Computed values

With r2SCAN+rVV10, we obtain for rhombohedral BaTiF6(11-20) with a cubic NiAl(110) overlayer (remark: this method failed a lab check: work of separation) a work of separation of 0.437 J/m². Calculations on wolframite-type ZnWO4(010) with a face-centered cubic Pt(111) overlayer with r2SCAN+rVV10 (remark: this method failed a lab check: work of separation) yield a work of separation of 0.844 J/m². With r2SCAN+rVV10, we obtain for hexagonal PbI2(0001) [4H polytype] with a hexagonal MoS2(0001) overlayer a work of separation of 0.230 J/m², a shortest distance across of 3.58 Å and an interface dipole of 0.0750 eV. With r2SCAN+rVV10, we obtain for cubic CaS(100) with an antifluorite Ir2P(110) overlayer, lattice match 2 (remark: this method failed a lab check: work of separation) a work of separation of 1.18 J/m².